First-principles data

[r²SCAN+rVV10] clean Ru(0001), surface Ru atom (bonded to 9 Ru, and to F of the adsorbate; level with the adsorbate-free surface's top heavy atom; one of 2 alike) beside intact adsorbed hexafluorobutadiene, surface coverage 0.99 nm⁻²: shortest bond length Ru-Ru = 2.56 Å, longest bond length Ru-Ru = 2.76 Å, bond length Ru-F (to the adsorbate) = 2.41 Å